Calculated properties

Calculations on the second transition state in the aqueous cleavage of the W-O bond of WO2(OH)-OWO2OH (a cluster model of WO3) by H2SO4 (3 further explicit waters, etchant at 1 mol/L, its parts already together, a path on which the metal first binds the new group; at this point: W-O forms) with ωB97M-V/SMD//B3LYP-D4 yield a Wiberg bond index of the W–O bond to the leaving group of 0.94 and a WBI(W–O, forming) of 0.06.

Calculations on the first transition state in the aqueous cleavage of the W-O bond of WO2(OH)-OWO2OH (a cluster model of WO3) by H2PO4⁻ (3 further explicit waters, etchant at 1 mol/L, a path on which the metal first binds the new group; at this point: W-O forms) with ωB97M-V/SMD//B3LYP-D4 yield a Wiberg bond index of the W–O bond to the leaving group of 0.97, an intrinsic atomic orbital (IAO) charge on the W center of 2.11 e, a q_IAO(leaving O) of -0.81 e and a WBI(W–O, forming) of 0.04.